Computed values

## In2SbAs (P-4m2)
DFT-PBE results
formation energy referenced to the F-43m phases of InAs and InSb: 21.04 meV atom⁻¹